{"formula": "zinc-blende HgSe", "sg": "F-43m", "case": "(001) plane strained biaxially by +4.5%", "xc": "GGA-PBEsol", "ρ_calc [g cm⁻³]": 7.931, "mean nearest-neighbor separation [Å]": 2.677, "shortest center-to-vertex distance in the Hg coordination polyhedron [Å]": 2.677, "maximum first-shell Hg–neighbour separation r_max [Å]": 2.677, "strain perpendicular to the (001) plane [%]": -7.078, "experiment": "unstrained HgSe (F-43m): density = 8.25 g/cm³ (300 K)"}
{"formula": "trigonal ordered W0.5Mo0.5N", "sg": "P3m1", "case": "(0001) plane strained biaxially by -1.5%", "xc": "PET-OMat-S (machine-learned potential)", "strain energy [meV atom⁻¹]": 11.24, "average of the two in-plane principal stresses (tension taken as positive) [GPa]": -12.02}